First-principles data

r²SCAN run on tetragonal ZnY4Se3 [I4/mmm] finished: formation energy = -1.64 eV/atom
isotropic Eliashberg theory in r2SCAN run on tetragonal Zn2La4O [I4/mmm] finished: superconducting temperature by isotropic Eliashberg theory = 0.0 K
r2SCAN+rVV10 run on zinc-blende ZnS [F-43m], temperature: 300 finished: lattice thermal conductivity in its best direction at 300 K by the Boltzmann equation in r2SCAN = 38.61 W/(m K), mean lattice thermal conductivity with one isotope of each element at 300 K by the Boltzmann equation in r2SCAN = 44.44 W/(m K), share of the heat-carrying phonons' scattering that is by four-phonon collisions at 300 K by the Boltzmann equation in r2SCAN = 20.6 %, free path beyond which half of the heat is carried at 300 K by the Boltzmann equation in r2SCAN = 308.2 nm, lattice thermal conductivity along a at 300 K by the Boltzmann equation in r2SCAN = 38.61 W/(m K), lattice thermal conductivity along b at 300 K by the Boltzmann equation in r2SCAN = 38.61 W/(m K) [observed: thermal conductivity = 27.2 W/(m K) (298 K, multispectral-grade CVD)]
r2SCAN, of the electrons alone, at long wavelengths run on BaZn2O3 [Cmc21] finished: birefringence = 0.029, refractive index = 1.996
derived from Berry phases for the Born charges (r2SCAN) run on tetragonal perovskite VPbO3 finished: largest principal Born charge of V = 4.21 e
r2SCAN+U run on PrCrTeO6 [P-31c] finished: density = 5.81 g/cm³, energy above competing phases = -23 meV/atom
Boltzmann transport with scattering in proportion to the density of states (r2SCAN's bands fitted to HSE06's, with spin-orbit coupling) run on rhombohedral Ca2AsI [R-3m], temperature: 600, bands: hse06, doping: 19 finished: Seebeck coefficient with 10¹⁹ electrons per cm³ at 600 K, with scattering in proportion to the density of states = -343 μV/K, Seebeck coefficient with 10¹⁹ holes per cm³ at 600 K, with scattering in proportion to the density of states = 311 μV/K
Boltzmann equation in r2SCAN+rVV10, with Al's mass set to 112.4 run on rhombohedral BiAlCdTe [R3m], temperature: 300, mass of: Al, mass: 112.4 finished: share of the lattice thermal conductivity that is tunnelling between modes at 300 K by the Boltzmann equation in r2SCAN, with one element's mass changed = 1.00 %, share of the heat-carrying phonons' scattering that is by four-phonon collisions at 300 K by the Boltzmann equation in r2SCAN, with one element's mass changed = 28.0 %, free path beyond which half of the heat is carried at 300 K by the Boltzmann equation in r2SCAN, with one element's mass changed = 114.0 nm, lattice thermal conductivity along a at 300 K by the Boltzmann equation in r2SCAN, with one element's mass changed = 6.22 W/(m K), lattice thermal conductivity along b at 300 K by the Boltzmann equation in r2SCAN, with one element's mass changed = 6.22 W/(m K), lattice thermal conductivity along c at 300 K by the Boltzmann equation in r2SCAN, with one element's mass changed = 5.52 W/(m K)
HSE06 run on monoclinic TaTiLuO6 [P2_1/c], temperature: 300 finished: lattice thermal conductivity in its best direction at 300 K by the Boltzmann equation in HSE06 = 4.01 W/(m K), mean lattice thermal conductivity with one isotope of each element at 300 K by the Boltzmann equation in HSE06 = 3.03 W/(m K), share of the heat-carrying phonons' scattering that is by four-phonon collisions at 300 K by the Boltzmann equation in HSE06 = 8.1 %, free path beyond which half of the heat is carried at 300 K by the Boltzmann equation in HSE06 = 22.1 nm, lattice thermal conductivity along a at 300 K by the Boltzmann equation in HSE06 = 4.01 W/(m K), lattice thermal conductivity along b at 300 K by the Boltzmann equation in HSE06 = 2.68 W/(m K)
r2SCAN+rVV10 run on tetragonal SnGaZnSb3 [I-42d] finished: shear modulus = 29 GPa, Young's modulus = 74 GPa
r²SCAN run on orthorhombic ScYSe3 [Pnma] finished: magnetic moment = 0.00 μB/atom
r²SCAN run on (110) monoclinic GaNaGe2O6 surface [C2/c] finished: surface energy = 0.73 J/m2